Ti (0001)/MgO (001) by r2SCAN+rVV10 (remark: this method failed a lab check: a work of adhesion's change between two substrates) -> reversible work per unit area to separate the interface into two free surfaces 1.31 J/m^2, work of adhesion Wad (at most 2γ_metal) 1.31 J/m^2, contact angle θ 117 degrees
P63/mmc Hf2S(0001) on Fm-3m MgO(100) by r2SCAN+rVV10 (remark: this method failed a lab check: work of separation) -> work per unit area to separate the interface into two free surfaces 1.28 J/m^2
ZrS2 (0001)/Gd2O3 (110) stack by r2SCAN+rVV10 -> work per unit area to separate the interface into two free surfaces 0.470 J/m^2, shortest interatomic distance across the interface 2.75 angstrom, interface dipole Δ 0.843 eV
TaS2 (0001)/Ti (0001) stack by r2SCAN+rVV10 -> work per unit area to separate the interface into two free surfaces 3.34 J/m^2, shortest interatomic distance across the interface 2.36 angstrom, contact potential difference Φ(TaS2) − Φ(Ti) 1.44 eV
Ni (001)/MgO (001) by r2SCAN+rVV10 (remark: this method failed a lab check: a work of adhesion's change between two substrates) -> reversible work per unit area to separate the interface into two free surfaces 1.06 J/m^2, work of adhesion Wad (at most 2γ_metal) 1.06 J/m^2, contact angle θ 130 degrees [experiment: Ni on MgO: work of adhesion = 0.788 J/m² (liquid metal, sessile drop)]
Fm-3m Cu(111) on Fm-3m Pd(111), fit 2 by r2SCAN+rVV10 -> work per unit area to separate the interface into two free surfaces 3.80 J/m^2, shortest interatomic distance across the interface 2.42 angstrom, contact potential difference Φ(Cu) − Φ(Pd) -0.251 eV
I41/amd LuVO4(100) on P63/mmc InSe(0001) by r2SCAN+rVV10 -> work per unit area to separate the interface into two free surfaces 0.274 J/m^2, shortest interatomic distance across the interface 3.10 angstrom, interface dipole Δ -0.0669 eV
Re (0001)/corundum-structured In2O3 (0001) by r2SCAN+rVV10 (remark: this method failed a lab check: a work of adhesion's change between two substrates) -> reversible work per unit area to separate the interface into two free surfaces 1.87 J/m^2, work of adhesion Wad (at most 2γ_metal) 1.87 J/m^2, contact angle θ 115 degrees
CaO (100)/SrO2 (001) stack, coincidence cell 2 by r2SCAN+rVV10 -> work per unit area to separate the interface into two free surfaces 0.452 J/m^2, shortest interatomic distance across the interface 2.48 angstrom, interface dipole Δ -0.139 eV
PbI2 (0001) [4H polytype]/InSiTe3 (0001) stack by r2SCAN+rVV10 -> work per unit area to separate the interface into two free surfaces 0.178 J/m^2, shortest interatomic distance across the interface 3.85 angstrom, interface dipole Δ -0.0173 eV
SrCN2 (01-12)/GaAs (110) stack by r2SCAN+rVV10 -> work per unit area to separate the interface into two free surfaces 0.863 J/m^2, shortest interatomic distance across the interface 2.19 angstrom, interface dipole Δ -2.79 eV
CaS (100)/AgAuF4 (100) stack by r2SCAN+rVV10 -> work per unit area to separate the interface into two free surfaces 0.843 J/m^2, shortest interatomic distance across the interface 2.29 angstrom, interface dipole Δ -1.26 eV